rev-vdW-DF2 gives an ordered monolayer of the carboxylic acid C12H24O2 (R-COOH → RCOO* + ½ H2, R = undecyl) on unmodified tantalum (110) (3.72 molecules per nm², 2 per cell) (remark: a carboxylate has bent over, and binds through its carbon too) a number of gauche bonds in the tails of 0 per cell, a mean number of bonds to the surface of 8 per molecule, a mean bond length from the molecule's O to the surface's Ta of 2.25 Å and a mean bond length from the molecule's C to the surface's Ta of 2.54 Å. rev-vdW-DF2 gives an ordered monolayer of the alcohol C18H38O (R-OH → RO* + ½ H2, R = octadecyl) on unmodified RuAl (110) surface (5.32 molecules per nm², 2 per cell) (remark: r2SCAN+rVV10's magnetism here may be an artefact) a number of gauche bonds in the tails of 0 per cell, a mean number of bonds to the surface of 3 per molecule, a mean bond length from the molecule's O to the surface's Al of 1.97 Å and a mean bond length from the molecule's O to the surface's Ru of 2.43 Å. rev-vdW-DF2 gives an ordered monolayer of the carboxylic acid C11H5F17O2 (R-COOH → RCOO* + ½ H2, R = 1H,1H,2H,2H-perfluorodecyl) on unmodified silver (111) (3.47 molecules per nm², 1 per cell) a number of gauche bonds in the tails of 0 per cell, a mean number of bonds to the surface of 3 per molecule and a mean bond length from the molecule's O to the surface's Ag of 2.37 Å.